First-principles data

Formula, Symmetry, System, Theory, Remark, Result
C, Fd-3m, "Be on C's site next to O on C's site, charge +1, spin 1/2, about Cs symmetry, nucleus: C with 4 C at 1.53 to 1.55 Å, 2.42 Å from the atom with the most spin", PBEsol on HSE06 geometries, -, carbon-13 contact hyperfine coupling 10.6 MHz; ¹³C anisotropic hyperfine parameter b (A∥ = a + 2b) 4.12 MHz; Voronoi spin population of the atom 0.029 electrons
zincblende SiC, -, "Au(Si), 3C polytype, charge -1, spin 1, about C3v symmetry, nucleus: C with 3 Si at 1.83 to 1.85 Å and 1 Au at 2.14 Å, 2.14 Å from the atom with the most spin, mean of 3 alike", r²SCAN on HSE06 geometries, the ground state is unsure; in a test radical the isotropic part was over 25% off the all-electron value, carbon-13 contact hyperfine coupling 27.2 MHz; ¹³C anisotropic hyperfine parameter b (A∥ = a + 2b) 14.5 MHz